Formula	Symmetry	System	Method	Remark	Result
cubic AlCoCuIr	F-43m, No. 216	-	vdW-DF	-	density of states within about 0.2 eV of the Fermi level 1.059 states/eV per atom; mean Fermi velocity 2.670 10⁵ m/s; spin polarisation near the Fermi level -66.17 %; largest spin moment on one atom 0.970 μB
RuNiCuAl2	I4mm	(100) surface, 7.4 Å film	HSE	-	density of states within about 0.2 eV of the Fermi level 0.359 states/eV per atom
hexagonal Al3Pd2Sc3Si(10-10) slab	P-62m, No. 189	film 12.2 angstroms in thickness	r2SCAN+SOC	-	density of states within about 0.2 eV of the Fermi level 0.471 states/eV per atom
Pd3AgTe	P21/m	(010) surface, 7.1 Å film	WC	-	density of states within about 0.2 eV of the Fermi level 0.568 states/eV per atom
trigonal AsHfSbZr(11-20) slab	P-3m1, No. 164	film 3.9 angstroms in thickness	rev-vdW-DF2	-	density of states within about 0.2 eV of the Fermi level 0.598 states/eV per atom
tetragonal Ga2PdRu(110) slab	P4/mmm, No. 123	film 4.3 angstroms in thickness	r²SCAN	doubtful	density of states within about 0.2 eV of the Fermi level 0.782 states/eV per atom
tetragonal MoNb4(110) slab	I4/m, No. 87	film 5.1 angstroms in thickness	HSE12	-	density of states within about 0.2 eV of the Fermi level 0.908 states/eV per atom
monoclinic NbNi2Pt6(100) slab	C2/m, No. 12	film 5.5 angstroms in thickness	HSE	-	density of states within about 0.2 eV of the Fermi level 0.511 states/eV per atom
tetragonal AuCuSn(100) slab	I4/mmm, No. 139	film 6.1 angstroms in thickness	r²SCAN	doubtful	density of states within about 0.2 eV of the Fermi level 0.349 states/eV per atom
tetragonal Au5Cu4Ge(101) slab	P4/mmm, No. 123	film 12.2 angstroms in thickness	vdW-DF	-	density of states within about 0.2 eV of the Fermi level 0.266 states/eV per atom
hexagonal HgLaPd(10-10) slab	P-62m, No. 189	film 13.4 angstroms in thickness	SCAN+rVV10	-	density of states within about 0.2 eV of the Fermi level 0.728 states/eV per atom
V5Ni	Cmmm	(010) surface, 18.1 Å film	GGA-PBEsol	-	density of states within about 0.2 eV of the Fermi level 1.372 states/eV per atom
rhombohedral Al2IrLa(11-20) slab	R3m, No. 160	film 6.5 angstroms in thickness	HISS+SOC	-	density of states within about 0.2 eV of the Fermi level 0.537 states/eV per atom
V6Ga2C	I4/mmm	-	LDA	-	density of states within about 0.2 eV of the Fermi level 0.850 states/eV per atom
AgAsFLa	-	(100) film, around 8 Å in thickness, indices relative to the ordered structure's axes, outermost F exchanged for H	GGA-PBEsol	-	density of states within about 0.2 eV of the Fermi level 0.255 states/eV per atom
tetragonal Pd4Sc5Zn	P4/mmm, No. 123	-	optPBE-vdW	-	density of states within about 0.2 eV of the Fermi level 0.759 states/eV per atom
Nb8W	I4/mmm	(110) surface, 20.8 Å film	r²SCAN	-	density of states within about 0.2 eV of the Fermi level 1.236 states/eV per atom
tetragonal In3Te(110) slab	P4/mmm, No. 123	film 8.3 angstroms in thickness	HSE03	doubtful	density of states within about 0.2 eV of the Fermi level 0.260 states/eV per atom
AgRu5Y6	-	(001) film, parent-cubic {110} orientation, thickness of about 7 Å, with replacement of the outermost ruthenium by rhodium	LDA	doubtful	density of states within about 0.2 eV of the Fermi level 0.640 states/eV per atom
tetragonal GeHfTa(101) slab	P4/nmm, No. 129	film 10.2 angstroms in thickness	r2SCAN+SOC	-	density of states within about 0.2 eV of the Fermi level 0.767 states/eV per atom
CuRuZn2	-	(110) film, ~8 Å thick	GGA-PBEsol	-	density of states within about 0.2 eV of the Fermi level 0.527 states/eV per atom
rhombohedral Ge3Te4	R-3m, No. 166	-	HSE	doubtful	density of states within about 0.2 eV of the Fermi level 0.436 states/eV per atom
tetragonal americium oxychloride(101) slab	P4/nmm, No. 129	film 13.6 angstroms in thickness	r²SCAN	doubtful	density of states within about 0.2 eV of the Fermi level 0.342 states/eV per atom; spin polarisation near the Fermi level 100 %
cubic niobium(111) slab	Fd-3m, No. 227	film 11.0 angstroms in thickness	r²SCAN	-	density of states within about 0.2 eV of the Fermi level 0.750 states/eV per atom